Within HSE06 on r2SCAN+rVV10 geometries, perovskite-phase SrHfO3 with 2 yttrium substituted for strontium and 1 strontium vacancy for every 8 formula units (lowest in energy of the configurations tested, no applied stress, space group Pm) (remark: not checked against measurements) is found to have a calculated E_gap of 5.9 eV.